transition-state theory with Eckart tunneling on ωB97M-V//ωB97X-D3(BJ) run on the gas-phase ligand exchange NbI5 + SiH(CH3)3 → NbHI4 + SiI(CH3)3 (remark: not checked against measurements) finished: common logarithm of the limiting high-pressure reaction probability per collision at 100 °C = -10.4, common logarithm of the limiting high-pressure reaction probability per collision at 200 °C = -9.5, common logarithm of the limiting high-pressure reaction probability per collision at 300 °C = -9.0, common logarithm of the limiting high-pressure reaction probability per collision at 400 °C = -8.6
transition-state theory with Eckart tunneling on ωB97M-V//ωB97X-D3(BJ) run on the gas-phase oxidative addition IrH(PF3)3 + NH3 → IrH2(NH2)(PF3)3 (remark: this method missed its lab check on rates; in ωB97M-V at 300 °C it's limited by the product's own Gibbs energy, so only an upper bound; a species has a lower, rearranged form; needs a change of spin, so may be far slower; may be far slower at low pressure; strong spin-orbit coupling is left out; the path may end in a higher isomer of the product; a species is a high-lying triplet, not what would really form) finished: log10 of the ratio of the singlet-path reaction rate to the collision rate at 100 °C in the high-pressure limit = -37.7, log10 of the ratio of the singlet-path reaction rate to the collision rate at 200 °C in the high-pressure limit = -30.5, log10 of the ratio of the singlet-path reaction rate to the collision rate at 300 °C in the high-pressure limit = -25.8, log10 of the ratio of the singlet-path reaction rate to the collision rate at 400 °C in the high-pressure limit = -22.4